## orthorhombic ordered Cd₀.₇₅Zn₀.₂₅Te₀.₅Se₀.₅ (Amm2, #38)
PET-OMAD-S+D3(BJ) (machine-learned potential) results
volume: 29 A^3/atom

## WMoS4, sheet
PBE0@PBE results
ionization potential: 6.4 eV